First-principles data

Q: What does ωB97X-D3(BJ) give for gaseous PbF4⁺ (doublet, cation of: lead tetrafluoride)?
A: The shortest Pb–F bond length (central atom to ligand) is 1.917 Å, the longest Pb–F distance from the central atom to a ligand is 2.082 Å, the smallest F–Pb–F bond angle is 57 degrees and the maximum F–Pb–F valence angle is 138 degrees.

Q: What does HSE06+rVV10 on r2SCAN+rVV10 geometries give for one Ni atom on free-standing monolayer 1T-PtSe2 with two Se vacancies, one in each face and as close as they can be (where it lands, in a periodic sheet of 46 atoms)?
A: The energy of the highest occupied state referenced to the atom-side vacuum level is -5.70 eV and the E_LUMO − E_vac (atom side) is -4.63 eV.

Task: estimate the r2SCAN+rVV10 result for Sr and Sn co-doped wurtzite GaN (12.5% and 12.5% of cation sites, respectively) (fully relaxed, single Ga36Sr6Sn6N48 SQS) (remark: not checked against measurements; the gap is narrow, which makes responses unsure).
Answer: electromechanical coupling coefficient k_t² 1.9 %

Task: estimate the LAK ΔSCF on r2SCAN geometries result for an In atom (with a share of the trapped electrons; neighbours O at 2.05, 2.16 and 2.30 Å; nearest metal In at 2.76 Å; 2.13 Å from the defect) at an O vacancy (charge 0; the missing O was bonded to 2 In and 2 Zn; nearest metals In at 2.1 Å, In at 2.1 Å, Zn at 2.5 Å, Zn at 2.6 Å and Ga at 3.7 Å) in low-density amorphous InGaZnO4 (5.24 g/cm³) (remark: not checked against measurements; a learned potential made the glass; includes a lasting rearrangement of the glass).
Answer: E_B(In 3d) − ⟨E_B(In 3d, defect-free film)⟩ 0.43 eV

Q: What does HSE give for interstitial W in gamma-InSe (R3m) (remark: a lower state may be missing; spin-orbit coupling matters here, and is left out; less sure for a partly filled d or f shell; this method missed its lab check)?
A: The (0/3+) defect level above the top of the valence band is 0.68 eV and the (0/3+) defect level below the bottom of the conduction band is 0.47 eV.

Task: estimate the ωB97M-V//r2SCAN+rVV10 result for tetrakis(ethylmethylamido)hafnium adsorbed on pristine amorphous Al2O3 (lateral cell area: 1.11 nm²) (remark: not checked against measurements; crowded by its periodic images; includes a rearrangement of the surface; one patch of a glass that a learned potential made).
Answer: non-dissociative adsorption energy (negative if bound) -4.84 eV

Q: What does r2SCAN+rVV10//rev-vdW-DF2 give for SiFN(CH3)2* on mixed Ru/Si-terminated RuSi(110) (CsCl structure) (remark: the same calculation in rev-vdW-DF2 missed its lab check)?
A: The formation energy w.r.t. CH4(g), NH3(g), SiH4(g), HF(g) and H2(g) is -1.08 eV.

Q: What does r2SCAN+rVV10 on rev-vdW-DF2 geometries give for an ordered monolayer of the alcohol C18H38O (R-OH → RO* + H*, R = octadecyl, H* on a surface anion) on clean (-111) surface of monoclinic HfO2 (grafting density 4.58 molecules/nm², 2 per simulation cell) (remark: not checked against measurements; protons moved, so the layer isn't quite the equation's product)?
A: The monolayer formation energy per molecule from the uncoated substrate and the vapor (negative values favorable) is -3.00 eV.

Task: estimate the r²SCAN result for cleavage on the (111) plane of Pt (Fm-3m) (cut across the 2.27 Å interlayer gap) (remark: a lower, probably false magnetic state was set aside).
Answer: broken-bond density 44.6 per nm² and longitudinal elastic constant normal to the plane 340 GPa

Task: estimate the r²SCAN result for cleavage through a sheet of interstitial F in the (111) plane of Cu (Fm-3m) (F coverage 4.52 atoms nm⁻² or 1 per 4 primitive 1×1 cells of the plane, no net cell charge, cut through a 2.06 Å interlayer gap, F embedded in the bulk before separation).
Answer: Bader charge on F -0.79 e, shortest fluorine-copper distance 2.069 Å and expansion perpendicular to the sheet 0.65 Å

Task: estimate the r²SCAN result for antipolar orthorhombic (Pbca) ZrO2 doped with 3.12 cat.% Ba, charge-compensated by oxygen vacancies on 1.56% of the O sites (in-plane lattice fixed to the polar phase's (001) plane at -3% biaxial strain, most stable orientation of this phase, one Zr31BaO63 special quasirandom structure) (remark: not checked against measurements).
Answer: energy difference from the polar Pca2_1 film, E − E_film(Pca2_1) -78.3 meV per formula unit

Task: estimate the ωB97M-V//r2SCAN+rVV10 result for the etch step (*Si)2(*SiH)Si(OH) + H2O(g) → (*Si)2Si(OH)2 + *SiH2 (H2O breaking the Si-Si dimer bond) on Si(100)(2×1)-H, one H atop each dimer atom (lateral cell area of 1.18 nm²) (remark: not checked against measurements).
Answer: adsorption energy before reaction (negative if bound) -0.42 eV and reaction energy referenced to the separated reactants -1.23 eV

Task: estimate the ωB97M-V//ωB97X-D3(BJ) result for the gas-phase ion-pair formation e⁻ + AlOF2 → AlOF⁺ + F⁻ + e⁻ (remark: not checked against measurements).
Answer: thermochemical threshold at 0 K 11.83 eV

Task: estimate the rev-vdW-DF2 result for CH3C(CH2)(CH3)NH2 adsorbed on Ni(111).
Answer: total net Bader charge summed over the adsorbate atoms -0.15 e, ΔΦ_ads at an area of 0.85 nm² per adsorbate -1.45 eV and top harmonic vibrational frequency of the adsorbed species 3375 cm^-1

Q: What does HSE06 on r2SCAN geometries give for the 48 Zn atoms in amorphous In-Ga-Zn oxide (In:Ga:Zn = 1:1:4) (defect-free, quenched sample 1) (remark: such values missed their lab check; a learned potential made the glass)?
A: The all-site mean magnitude of C_Q (eQV_zz/h) for ⁶⁷Zn is 19.4 MHz, the mean absolute ⁶⁷Zn C_Q of the 38 ZnO4 sites is 19.3 MHz and the mean absolute ⁶⁷Zn C_Q of the 9 ZnO5 sites is 16.7 MHz.

Task: estimate the harmonic transition-state theory on r2SCAN+rVV10//rev-vdW-DF2 result for the reaction Ru(dmbd)* + O* → Ru* + CH3C(CH2)C(CH2)(CH3)O* on Ru(0001) (dmbd: 2,3-dimethylbutadiene) (remark: the same calculation in rev-vdW-DF2 missed its lab check on barriers; the saddle is only one stage's, and another may be higher; DFT didn't follow the whole path).
Answer: base-10 logarithm of the per-site forward rate constant in s⁻¹ at 200 °C and unit coverages -16.5, base-10 logarithm of the per-site forward rate constant in s⁻¹ at 300 °C and unit coverages -11.7, base-10 logarithm of the per-site forward rate constant in s⁻¹ at 400 °C and unit coverages -8.2 and 300 °C reverse rate constant per site at unit coverages, log10(k/s⁻¹) 0.3

Q: What does HSE06 on r2SCAN+rVV10 geometries give for wurtzite Al0.67Sc0.33N with Ge on 12.5% of the cation sites and compensating vacancies on 4.17% of the cation sites (stress-free, one quasi-random Al24Sc16Ge6N48 cell, lowest unconstrained path found for polarization reversal in 48 formula units) (remark: not checked against measurements)?
A: The barrier height for polarization switching is 47.4 meV per formula unit.

Task: estimate the optB88-vdW//r2SCAN+rVV10 result for the reaction O-H* + HfCp(OMe)3 → O-Hf(C5H5)(OMe)2* + MeOH (HfCp(OMe)3 = (cyclopentadienyl)trimethoxohafnium) on amorphous WO3, OH coverage 4.1 nm⁻² (native WOx model) (lateral cell area: 1.46 nm²) (remark: not checked against measurements; one patch of a glass that a learned potential made).
Answer: reaction energy from the separated reactants to the adsorbed products -1.91 eV, ΔE_rxn (separated reactants → separated products) -1.86 eV and reaction energy for desorption of the gaseous product 0.04 eV

Q: What does scalar-relativistic MP2 give for the La–Tl pair (neutral atoms, isolated) (lowest-energy electronic solution found, head-on encounter, energy as E_CM) (remark: not checked against measurements; lacks spin-orbit coupling, which matters here)?
A: The r_min(E = 1 eV) is 2.327 Å, the r_min(E = 3 eV) is 2.171 Å, the r_min(E = 10 eV) is 1.920 Å, the r_min(E = 30 eV) is 1.638 Å and the r_min(E = 100 eV) is 1.315 Å.

Q: What does r2SCAN+rVV10 give for a free-standing (001) slab of polar orthorhombic (Pca21) HfO2 with 6 cation layers (polar axis c, 1×2 cell, with 2 × (OH⁻ added on the positive face and H⁺ added on the negative face), doped with 1 Ta for Hf and 1 N for O per 52 Å² cell, dopants in the outermost cation layer at the polarization's positive face) (remark: not checked against measurements; includes a lasting rearrangement of the host; sensitive to the arrangement of H; the k-mesh can miss a band edge)?
A: The IE (positive polar face) is 6.42 eV, the ionization energy (IE) at the face with negative polarization charge is 5.90 eV, the electron affinity of the positive polar surface is 2.25 eV, the EA (negative polar face) is 1.73 eV and the calculated electronic band gap (counting any surface states) is 4.17 eV.

Q: What does r2SCAN ΔSCF on r2SCAN+rVV10 geometries give for a surface Ir atom (bonded to 9 Ir, and to Mo of the adsorbate; level with the adsorbate-free surface's top heavy atom) beside intact adsorbed MoCl5 on bare Ir(111) surface (at a coverage of 0.98/nm²) (remark: its lab check passed, but had no case like this; may be in another magnetic state)?
A: The BE(Ir 4f7/2) relative to the Fermi edge with single-line experimental calibration is 60.31 eV, the iridium 4f7/2 core-electron binding energy shift (ΔCEBE) from the same level in the substrate is -0.50 eV, the initial-state part of BE(Ir 4f7/2) − BE(substrate Ir 4f7/2) is -0.33 eV and the Ir 4f7/2 final-state shift vs. the substrate line is -0.17 eV.

Task: estimate the CCSD(T)//PBE0-D3(BJ) result for the gas-phase reaction Si(NMe2)3(NEtMe) → SiH(NMe2)3 + MeN=CHMe (remark: not checked against measurements).
Answer: ΔH_298K for the reaction 145.4 kJ/mol

Q: What does ωB97X-D3(BJ) give for gaseous Bi(SiH3)3⁻ (doublet, anion of: tris(silyl)bismuth)?
A: The shortest Bi–Si bond length (central atom to ligand) is 2.573 Å, the longest Bi–Si distance from the central atom to a ligand is 2.762 Å, the smallest Si–Bi–Si bond angle is 84 degrees and the maximum Si–Bi–Si valence angle is 127 degrees.

Task: estimate the scalar-relativistic r2SCAN result for an isolated pair of neutral Cd and Pt atoms (lowest electronic state found, the interaction energy over the bare nuclei's repulsion) (remark: not checked against measurements).
Answer: screening function Φ(R = 0.9 Å) 0.00774 and screening function Φ(R = 1 Å) 0.00544